InGaPAs (space group Pm, no. 6)
functional: PBEsol
K0: 68 GPa